Computed values

Crystal  Space group  Case  Method  Remark  Result
non-crystalline In-Ga oxide of metal composition In:Ga = 3:1  -  In atom (bonded to 5 O; 2.78 Å from the defect) at interstitial H (charge -1; as a hydroxyl; nearest metals In at 2.6 Å, Ga at 2.6 Å, In at 2.8 Å, In at 2.8 Å and In at 3.1 Å)  DFT-r2SCAN  not checked against measurements; a learned potential made the glass; it may ionize in a larger cell; metals trap two of the electrons, and in HSE06 such forms are almost never as stable as charge +1; includes a lasting rearrangement of the glass; without the cell's charged background, about 0.2 eV higher per unit of positive charge; with the core hole its sign may differ  initial-state contribution to the In 1s binding energy shift from the average over In atoms in the defect-free film -0.02 eV; In 1s binding energy shift without final-state effects, relative to the same atom in the absence of the defect 0.23 eV
Zn at the Cu Σ3 (111)[1-10] symmetric tilt GB (fcc)  -  substitutional for Cu in the GB plane, 0.66 nm² per solute  DFT-r2SCAN  this method missed its lab check  E_seg vs. substitutional solute in bulk Cu (E_seg < 0: segregation favored) 0.00 eV
amorphous In-Ga-Zn-O (In:Ga:Zn = 1:4:1)  -  Ga atom (bonded to 4 O; 3.13 Å from the defect) at an O vacancy holding one H (charge +1; as H on metal; the missing O was bonded to 1 In and 2 Ga; nearest metals Zn at 2.0 Å, In at 2.3 Å, Ga at 2.7 Å, Ga at 3.1 Å and Ga at 3.4 Å)  LAK on r²SCAN geometries  such values missed their lab check; a learned potential made the glass; includes a lasting rearrangement of the glass  C_Q(⁷¹Ga) 13.4 MHz
bare W(110) surface  -  reaction Mo(C6H6)2 → C12H11Mo* + H* (by C-H scission) at a full inhibitor layer of butanethiol (bound by BuSH → C4H9* + S* + ½ H2; 2.7 per nm²), slab cell with a surface area of 1.48 nm²  r²SCAN+rVV10  not checked against measurements; a structure isn't fully relaxed; the inhibitors move aside, over an unknown barrier  reaction energy to the adsorbed products, relative to the separated reactants -0.11 eV
hydroxylated monoclinic ZrO2(-111), with 4.5 bridging OH per nm²  -  reaction O-H* + Ru(EtCp)(NC4H4) → O-Ru(EtCp)* + pyrrole (Ru(EtCp)(NC4H4) = (ethylcyclopentadienyl)(pyrrolyl)ruthenium), 1.33 nm² cell, gas at 10 Pa  transition-state theory on ωB97M-V//r²SCAN+rVV10  not checked against measurements  Arrhenius-form activation energy for release of the gaseous product from the surface at 250 °C 1.07 eV; log10 k in s⁻¹ for the product desorption step at 250 °C 6.3
gas-phase dissociative electron attachment e⁻ + GaMe2(OH2) → GaMe(OH2)⁻ (as loosely held pieces) + CH3  -  -  PBE0-D3(BJ)//ωB97X-D3(BJ)  not checked against measurements  thermodynamic threshold (T = 0 K) 1.38 eV
unsupported (-111) nanosheet comprising 6 cationic layers of m-HfO2 (P21/c)  -  bare, doped with 1 Al for Hf and 1 interstitial H per 44 Å² cell, dopants in the middle layers  r²SCAN+rVV10  not checked against measurements  effective coordination number averaged over Al sites 5.5; average Al–ligand distance in the first coordination shell 1.938 Å; average Bader charge on the aluminum atoms 2.52 e; shortest Al–H distance 2.22 Å; average bond vector change in regions remote from the dopants 0.03 Å
NiSi  Pnma  MnP-type, b < a < c, uniaxial tension along [001], all other stress components relaxed  DFT-r2SCAN  -  strain perpendicular to both the pulling direction and [100] at 14% axial extension -10.1 %; strain perpendicular to both the pulling direction and [100] at 15% axial extension -10.1 %; strain perpendicular to both the pulling direction and [100] at 15.3% axial extension -10.1 %; strain perpendicular to both the pulling direction and [100] at 15.6% axial extension -10.1 %; strain perpendicular to both the pulling direction and [100] at 16.2% axial extension -9.6 %; strain perpendicular to both the pulling direction and [100] at 17.5% axial extension -5.1 %
CHC adsorbed on Rh(211)  -  -  RPBE//rev-vdW-DF2  the same calculation in rev-vdW-DF2 missed its lab check  energy of formation from CH4(g) and H2(g) 2.28 eV
a-MgAl2O4  -  reaction Al-O + H2O → Al-OH + H-O of one molecule with one Al-O bond, bond selected as typical, Al–O distance 1.78 Å, first shell of 4 O for the attacked Al and 3 Al for the leaving O, Al–O–Al angles involving the bond 112°, 117°  transition-state theory on r²SCAN+rVV10  not checked against measurements; a learned potential made the glass; other bonds change too; includes the molecule's move from another atom, where it may react more easily; rough, as the saddle's unstable mode wasn't resolved; the attacked bond doesn't fully break; a higher saddle may lie on the way; no tunnelling or back reaction  decadic logarithm of the kinetic prefactor in s⁻¹ with the zero-point vibrational term at 25 °C 13.3; decadic logarithm of the kinetic prefactor in s⁻¹ with the zero-point vibrational term at 400 °C 13.3; decadic logarithm of the kinetic prefactor in s⁻¹ with the zero-point vibrational term at 900 °C 13.4
oxidation of SiH(GeH3)2–GeH3 (SiGe model cluster) at the Si–Ge bond by CH3COOOH(aq)  -  extra explicit H2O: 3, etchant: 1 mol/L, reaction type: multistep oxidation  ωB97M-V/SMD//B3LYP-D4  this method missed its lab check; ωB97M-V's barriers for Ge and SiGe are far above those from measured etch rates  effective activation Gibbs energy at 25 °C (maximum rise above the lowest preceding minimum, reactants included) 121.2 kJ/mol; log10 k (Eyring, per bond, k in s⁻¹, 25 °C, 1 M etchant) -8.4; log_10 of the per-bond second-order Eyring rate constant (M⁻¹ s⁻¹) at 25 °C in the dilute limit -8.4
Mo  Im-3m  Br migration by the interstitial mechanism  DFT-r2SCAN  not checked against measurements; the small cell strains the interstitial, raising its energy; the small cell strains the saddle, raising its energy  classical energy barrier to three-dimensional migration (no ZPE) 0.04 eV; migration energy for three-dimensional diffusion including zero-point energy 0.03 eV
Nb + Ru system (two neutral atoms in free space)  -  lowest-energy electronic solution found  scalar-relativistic r²SCAN  -  E_HOMO at R = 0.3 Å -4.16 eV; E_HOMO at R = 0.35 Å -2.97 eV; E_HOMO at R = 0.4 Å -3.09 eV; E_HOMO at R = 0.45 Å -3.18 eV; E_HOMO at R = 0.5 Å -3.85 eV; E_HOMO at R = 0.6 Å -3.66 eV
gas-phase dissociative electron attachment e⁻ + Te(NH2)(NEtMe) → Te(NEtMe) + NH2⁻  -  -  ωB97M-V//ωB97X-D3(BJ)  not checked against measurements  thermodynamic threshold (T = 0 K) 1.54 eV
WSi2  I4/mmm  neutral missing W atom  PBEsol on r²SCAN geometries  not checked against measurements; may not be converged with the cell's size  E_f (bulk W reference) 3.14 eV
vacancy-compensated Mg-doped Pca2₁ Hf0.5Zr0.5O2, Mg on 3.12% of cation sites and vacancies on 1.56% of O sites  -  (111) layer under equibiaxial strain of +2%, one Zr16Hf15MgO63 special quasi-random cell, domain-wall-free switching through Pbcm with oxygen displaced across the cation layers  DFT-r2SCAN  not checked against measurements  transition-state energy for polarization switching, relative to the initial polar state 164.8 meV per formula unit; energy difference between the reversed and initial states at fixed dopant positions -2.4 meV per formula unit; spontaneous polarization P_s (half the switched charge along c) 71.6 μC/cm2
CH adsorbed on Si-terminated NiSi2(111)  -  -  r²SCAN+rVV10//rev-vdW-DF2  the same calculation in rev-vdW-DF2 missed its lab check  energy of formation from CH4(g) and H2(g) 2.12 eV
low-density non-crystalline InGaZnO4 (mass density 5.53 g/cm³)  -  O vacancy (charge +1; the missing O was bonded to 2 In and 1 Ga; nearest metals In at 2.0 Å, Ga at 2.0 Å, In at 2.7 Å, Ga at 2.9 Å and Zn at 3.3 Å)  DFT-r2SCAN  not checked against measurements; a learned potential made the glass; this form is never the stable one in HSE06  root-mean-square width of the entire electron spin resonance spectrum arising from indium, gallium and hydrogen hyperfine interactions 152.0 mT; rms EPR linewidth ΔB_rms (whole pattern, In, Ga and H hyperfine structure, top-contributing nucleus left out) 36.4 mT; spin participation ratio (as a fraction of a cell of about 170 atoms) 0.051
bixbyite In2O3  Ia-3  vacancy of O, net spin 0 μB at charge +2 and 1 μB at charge +1  DFT-r2SCAN  one charge would lose its carrier to a band; such energies were too low in their lab check  vertical optical transition energy for electron ionization at q = +1 0.40 eV
Mo_6 on clean α-Al2O3(0001)  -  most favorable stacked or standing-up configuration  r²SCAN+rVV10  -  smallest Mo-Mo separation within the cluster 2.36 Å; shortest distance to a surface O atom 2.15 Å; sum of the Bader charges of the cluster atoms 0.64 e; sum of the Hirshfeld spin moments of the cluster atoms 1.8 μ_B; adhesion energy from a single-point free-cluster reference at the supported geometry (positive if bound) 7.41 eV
amorphous HfO2 with 6.7 OH per nm²  -  reaction O-H* + SiMe3(NMe2) → O-SiMe3* + HNMe2 (SiMe3(NMe2) = (dimethylamino)trimethylsilane), 1.19 nm² cell  ωB97M-V//r²SCAN+rVV10  not checked against measurements; one patch of a glass that a learned potential made; other bonds change too  overall energy change of reaction from isolated reactants to isolated products -0.43 eV; desorption energy of the gaseous by-product 0.65 eV
interstitial H in amorphous Ga2O3  -  Fermi level at the conduction band minimum, against ½H2  HISS  a learned potential made the glass; the activation energy is too high, to judge by measurements  standard deviation among samples of the sum E_f(most stable site) + long-range E_m, charge +1 0.12 eV
gaseous SnF2(OH)2  -  name: difluorodihydroxotin  ωB97M-V without VV10//ωB97X-D3(BJ)  -  net dipole moment 0.51 D
Cl_O in amorphous In-Ga-Zn-O (In:Ga:Zn = 1:3:2)  -  O site originally coordinated by two Ga at 1.84 and 1.85 Å and one Zn at 1.99 Å  HISS  a learned potential made the glass; not checked against measurements; one site in one model  incorporation energy of ½Cl2 into the O vacancy (initial charge 0, final charge +1, Fermi energy at the CBM, negative if exothermic) -0.92 eV; incorporation energy of ½Cl2 into the O vacancy (initial charge +2, final charge +1, Fermi energy at the CBM, negative if exothermic) -2.76 eV
rhombohedral AlF3  -  substitutional Ru on the Al site  DFT-r2SCAN  -  nearest-neighbor Ru-F distance (charge state +2) 1.87 Å; magnitude of the Ru displacement from its lattice site for defect charge +2 0.00 Å; nearest-neighbor Ru-F distance (charge state +1) 1.91 Å; magnitude of the Ru displacement from its lattice site for defect charge +1 0.00 Å; nearest-neighbor Ru-F distance (charge state 0) 1.98 Å; magnitude of the Ru displacement from its lattice site for defect charge 0 0.00 Å
an extra C atom in amorphous Ta4N5  -  in one cell, at the most stable site, with nearby atoms Ta 2.10, Ta 2.15, Ta 2.19, Ta 2.22, Ta 2.26 Å away  DFT-r2SCAN  a learned potential made the glass  lowest of the three normal-mode frequencies of carbon in a rigid host 531 cm^-1; frozen-host C vibrational frequency ν_2 (second of three in ascending order) 599 cm^-1; carbon vibrational wavenumber in the fixed host (highest of three modes) 759 cm^-1
HfRhSi  Pnma  r2SCAN structure, axes b < a < c  r²SCAN+SOC + Boltzmann transport with a constant mean free path  not checked against measurements  three-axis-averaged transverse orbital Δρ/ρ(0) at Bℓ = 100 T nm (ℓ the mean free path) 1.4 %; three-axis-averaged transverse orbital Δρ/ρ(0) at Bℓ = 1000 T nm (ℓ the mean free path) 39 %; orbital LMR at B × MFP = 100 T nm (mean of three axes) 0.43 %; orbital LMR at B × MFP = 1000 T nm (mean of three axes) 12 %
gas-phase TS for WF6 + SiF(OH)(OSiH3)2 → W(OSiF(OSiH3)2)F5 + HF  -  singlet path; second reactant: a molecular model of a silanol beside a fluoride; surface modeled: silica  ωB97X-D3(BJ)  -  unsigned imaginary frequency ν_i 387 cm^-1; total Hirshfeld charge of the reactant 1 fragment 0.02 e
12-cation-layer free-standing (110) slab of NaCl-type ZnO (Fm-3m)  -  clean slab  LDA on r²SCAN+rVV10 geometries  not checked against measurements  E_surf (mean of both faces) 1.83 J/m^2; energy referenced to the bulk hexagonal wurtzite (P63mc) crystal 460.9 meV per cation; energy of the crystal that it was cut from relative to the bulk wurtzite (P63mc) phase 216.6 meV per cation; absolute vacuum-level difference between the two surfaces 0.00 eV
Si2CN4  Aea2  substitutional H on the N site, Wyckoff 8b site, 1-fold coordinated by C, mean neighbour distance 1.21 Å  r²SCAN with HSE06 band edges  -  zero-phonon transition energy for electron capture by the q = +2 defect 4.17 eV; lattice relaxation energy for electron capture by the +2 charge state 1.82 eV; average phonon energy ⟨ħω⟩ for electron trapping at a defect of charge +2 101 meV; classical nonradiative multiphonon (NMP) barrier for electron capture in charge state +2 0.76 eV; spectral width of the emission at room temperature (e⁻ capture, initial q = +2) 1.03 eV
low quartz (SiO2)  -  substitutional Fe on the Si site, charge -2, spin 2, about C2 symmetry, nucleus: O with 2 Si at 1.61 to 1.65 Å, 4.35 Å from the atom with the most spin, mean of 2 alike  r²SCAN on HSE06 geometries  in a test radical the isotropic part was over 25% off the all-electron value  ¹⁷O A_iso -0.56 MHz; uniaxial hyperfine constant b of the oxygen-17 nucleus (A∥ = a + 2b) -0.20 MHz
Au-adatom defect on free-standing monolayer GeS in the puckered phase  -  -  dielectric-dependent range-separated hybrid r²SCAN  -  most stable charge state for E_F at midgap 0.00 e; stable charge state, max. 1 e; minimum stable defect charge q_min -1 e